According to RPBE, the (101) surface of ErOsSi (Pnma) (remark: on (101), nearest to Os and Si) has a barrier to splitting gaseous N2 in RPBE of 0.34 eV, a barrier to splitting adsorbed N2 in RPBE of 1.24 eV, a transition-state energy for splitting N2 in RPBE of 0.34 eV and an energy of N2's fragments side by side in RPBE of -1.17 eV. At the RPBE level, the (001) surface of ThRhSbN (P4/nmm) (remark: on the Th side of (001), nearest to N and Th) shows a barrier to splitting gaseous N2 in RPBE of 2.76 eV, a barrier to splitting adsorbed N2 in RPBE of 3.02 eV, a transition-state energy for splitting N2 in RPBE of 2.76 eV and an energy of N2's fragments side by side in RPBE of 1.77 eV. At the RPBE level, the (111) surface of plutonium iron carbide (PuFeC$_{2}$) (Amm2) (remark: on the PuFe side of (111), nearest to Fe) shows a barrier to splitting gaseous N2 in RPBE of 1.12 eV, a barrier to splitting adsorbed N2 in RPBE of 1.34 eV and a transition-state energy for splitting N2 in RPBE of 1.12 eV. According to RPBE, the (010) surface of LaPd intermetallic (Cmcm) has a barrier to splitting gaseous N2 in RPBE of 0.67 eV, a barrier to splitting adsorbed N2 in RPBE of 0.91 eV, a transition-state energy for splitting N2 in RPBE of 0.67 eV, an adsorption energy of whole N2 in RPBE of -0.24 eV and an energy of N2's fragments side by side in RPBE of -0.64 eV. According to RPBE, the (11-1) surface of Y2Ir2Al (C2/c) has a barrier to splitting gaseous N2 in RPBE of 0.42 eV, a barrier to splitting adsorbed N2 in RPBE of 1.08 eV, a transition-state energy for splitting N2 in RPBE of 0.42 eV, an adsorption energy of whole N2 in RPBE of -0.66 eV and an energy of N2's fragments side by side in RPBE of -0.09 eV. According to RPBE, the (0001) surface of lithium barium phosphide (LiBa$_{2}$P) (P6$_{3}$/mmc) has a barrier to splitting gaseous N2 in RPBE of 1.13 eV, a barrier to splitting adsorbed N2 in RPBE of 1.84 eV, a transition-state energy for splitting N2 in RPBE of 1.13 eV, an adsorption energy of whole N2 in RPBE of -0.71 eV and an energy of N2's fragments side by side in RPBE of -0.73 eV. At the RPBE level, the (0001) surface of Li3Sr3Zn2P2 (R3m) shows a barrier to splitting gaseous N2 in RPBE of 1.28 eV, a barrier to splitting adsorbed N2 in RPBE of 1.49 eV, a transition-state energy for splitting N2 in RPBE of 1.28 eV, an adsorption energy of whole N2 in RPBE of -0.21 eV and an energy of N2's fragments side by side in RPBE of -0.02 eV. At the RPBE level, the (11-21) surface of ZrIrSn intermetallic (P-62m) (remark: on the IrSn side of (11−21), nearest to Ir and Zr) shows a barrier to splitting gaseous N2 in RPBE of 1.17 eV, a barrier to splitting adsorbed N2 in RPBE of 1.59 eV and a transition-state energy for splitting N2 in RPBE of 1.17 eV. According to RPBE, a (130)-oriented V$_{3}$GeN surface (Cmcm) has a barrier to splitting gaseous N2 in RPBE of 0.97 eV, a transition-state energy for splitting N2 in RPBE of 0.97 eV, an adsorption energy of whole N2 in RPBE of -0.28 eV and an energy of N2's fragments side by side in RPBE of -0.87 eV. At the RPBE level, the (001) surface of WIr2 (Cmcm) shows a barrier to splitting gaseous N2 in RPBE of 1.18 eV, a barrier to splitting adsorbed N2 in RPBE of 1.62 eV, a transition-state energy for splitting N2 in RPBE of 1.18 eV, an adsorption energy of whole N2 in RPBE of -0.44 eV and an energy of N2's fragments side by side in RPBE of -1.82 eV. According to RPBE, the (11-21) surface of zirconium technetium phosphide (ZrTcP) (P-62m) has a barrier to splitting gaseous N2 in RPBE of 0.40 eV, a barrier to splitting adsorbed N2 in RPBE of 0.87 eV, a transition-state energy for splitting N2 in RPBE of 0.40 eV, an adsorption energy of whole N2 in RPBE of -0.48 eV and an energy of N2's fragments side by side in RPBE of -1.22 eV. At the RPBE level, the (10-10) surface of γ-MoC (P-6m2) shows a barrier to splitting gaseous N2 in RPBE of 0.40 eV, a barrier to splitting adsorbed N2 in RPBE of 1.27 eV, a transition-state energy for splitting N2 in RPBE of 0.40 eV, an adsorption energy of whole N2 in RPBE of -0.86 eV and an energy of N2's fragments side by side in RPBE of -0.77 eV. At the RPBE level, the (0001) surface of HfV2Ru5Ge2 (R-3m) (remark: on the Hf side of (0001), with the saddle 0.32 eV below the gas) shows a barrier to splitting gaseous N2 in RPBE of 0.00 eV. At the RPBE level, the (001) surface of SmIr2Si2 (I4/mmm) shows a barrier to splitting gaseous N2 in RPBE of 0.55 eV, a barrier to splitting adsorbed N2 in RPBE of 0.72 eV, a transition-state energy for splitting N2 in RPBE of 0.55 eV, an adsorption energy of whole N2 in RPBE of -0.17 eV and an energy of N2's fragments side by side in RPBE of -2.11 eV. At the RPBE level, the (0001) surface of V3ReRu4Ge2 (R-3m) (remark: on the Ru side of (0001), nearest to Ru) shows a barrier to splitting gaseous N2 in RPBE of 0.48 eV. At the RPBE level, the (111) surface of neodymium cobalt carbide (NdCoC$_{2}$) (Amm2) (remark: on the Co side of (111), nearest to C and Co) shows a barrier to splitting gaseous N2 in RPBE of 2.19 eV, a barrier to splitting adsorbed N2 in RPBE of 3.10 eV, a transition-state energy for splitting N2 in RPBE of 2.19 eV and an energy of N2's fragments side by side in RPBE of 0.88 eV. According to RPBE, the (11-21) surface of LuOsGe (P-62m) (remark: on the LuGe side of (11−21), nearest to Os) has a barrier to splitting gaseous N2 in RPBE of 0.62 eV, a barrier to splitting adsorbed N2 in RPBE of 1.03 eV, a transition-state energy for splitting N2 in RPBE of 0.62 eV and an energy of N2's fragments side by side in RPBE of -0.36 eV. According to RPBE, the (001) surface of LaFe2Si2 (I4/mmm) has a barrier to splitting gaseous N2 in RPBE of 1.68 eV, a barrier to splitting adsorbed N2 in RPBE of 1.76 eV, a transition-state energy for splitting N2 in RPBE of 1.62 eV, an adsorption energy of whole N2 in RPBE of -0.14 eV and an energy of N2's fragments side by side in RPBE of 0.34 eV. At the RPBE level, the (101) surface of HoOsSi (Pnma) (remark: on (101), nearest to Os and Si) shows a barrier to splitting gaseous N2 in RPBE of 0.33 eV, a barrier to splitting adsorbed N2 in RPBE of 1.24 eV, a transition-state energy for splitting N2 in RPBE of 0.33 eV and an energy of N2's fragments side by side in RPBE of -1.19 eV.